r²SCAN+rVV10 gives the etch step (*Ge)2(*GeH)Ge(OH) + H2O(g) + H2O(g) → (*Ge)2Ge(OH)2 + *GeH2 + H2O(g) (H2O breaking the Ge-Ge dimer bond, with a second H2O as the proton's relay) on Ge(100)-(2×1), with one OH and one H on each dimer, and every OH on the same side of the row (at the Ge that starts bonded to O at 1.80, Ge at 2.44, Ge at 2.45 and Ge at 2.51 Å, whose 2.51 Å bond breaks, 1.28 nm² cell) a new Ge-O bond length in the product of 1.79 angstrom and a new Ge-H bond length in the product of 1.53 angstrom.